formula & space group & case & functional & result & lab value \\
\hline
rhombohedral SnCdTe2 & R-3m & on the lattice of PbSnTe2 & r2SCAN meta-GGA & mean distance to the nearest neighbour 3.215 Å; mean distance from the Cd site to its 6 nearest neighbours 3.179 Å & - \\
NdIr2 & Fd-3m & - & DFT (PBEsol) & mean distance to the nearest neighbour 2.817 Å; lattice constant a 7.535 Å; mean distance from Ir to its 6 nearest neighbours 2.664 Å & a = 7.605 Å (C15 Cu2Mg type) \\
K3Sc3Se2STe3 & Cm & +1.6% uniaxial strain along [100], other dimensions held & r2SCAN meta-GGA & mean distance to the nearest neighbour 2.898 Å; shortest distance from Sc to its first shell of neighbours 2.657 Å; longest distance from Sc to its first shell of neighbours 2.984 Å & - \\
orthorhombic InMn2Hf3 & Cmmm & on the lattice of Hf3Ti2In & r2SCAN meta-GGA & mean distance to the nearest neighbour 2.992 Å; mean distance from the Mn site to its 12 nearest neighbours 3.052 Å & - \\
orthorhombic SnSi5 & Imm2 & -4.5% uniaxial strain along [001], other dimensions held & DFT (PBEsol) & mean distance to the nearest neighbour 2.347 Å; shortest distance from Sn to its first shell of neighbours 2.511 Å; longest distance from Sn to its first shell of neighbours 2.552 Å & - \\
cubic Al7Cu & Fm-3m & on the lattice of AgAl7 & r2SCAN meta-GGA & mean distance to the nearest neighbour 2.836 Å; mean distance from the Cu site to its 12 nearest neighbours 2.836 Å & - \\
tetragonal Al4CuMo & I4/mmm & on the lattice of TiCuAl4 & r2SCAN meta-GGA & mean distance to the nearest neighbour 2.634 Å; mean distance from the Mo site to its 10 nearest neighbours 2.654 Å & - \\
rhombohedral MgSrTe2 & R-3m & on the lattice of CaMgTe2 & r2SCAN meta-GGA & mean distance to the nearest neighbour 3.023 Å; mean distance from the Sr site to its 6 nearest neighbours 3.224 Å & - \\
γ-InSe & R3m & +1.5% shear strain between [1-100] and [0001] & HSE06+D3 & mean distance to the nearest neighbour 2.639 Å; shortest distance from In to its first shell of neighbours 2.638 Å; longest distance from In to its first shell of neighbours 2.788 Å & - \\
orthorhombic AlMg2Li3Y3La3 & Imm2 & on the lattice of La3Y3Zn3Mg2Al & r2SCAN meta-GGA & mean distance to the nearest neighbour 3.200 Å; mean distance from the Li site to its 14 nearest neighbours 3.465 Å & - \\
tetragonal AlZnPdRh & P4mm & on the lattice of RhPdZnGa & r2SCAN meta-GGA & mean distance to the nearest neighbour 2.592 Å; mean distance from the Al site to its 14 nearest neighbours 2.777 Å & - \\
CaTiF6 & Fm-3m & +2% uniaxial strain along [110], other dimensions held & r2SCAN meta-GGA & mean distance to the nearest neighbour 1.921 Å; shortest distance from F to its first shell of neighbours 1.871 Å; longest distance from F to its first shell of neighbours 1.877 Å & - \\